TiRuCu [I4mm] / PBEsol / direction-averaged ρλ: 10.20 10⁻¹⁶ Ω m² / ρλ perpendicular to the c-axis: 12.53 10⁻¹⁶ Ω m² / ρλ along the c-axis: 7.429 10⁻¹⁶ Ω m² / νH: 0.341 / vL (polycrystal): 5.745 km/s / polycrystalline transverse sound velocity: 2.820 km/s
YInGe2O7 [C2], +2% biaxial strain in the (001) plane, other dimensions held / PBEsol / energy relative to the unstrained structure: 9.662 meV/atom / half-trace of the in-plane stress tensor (compression negative): 5.564 GPa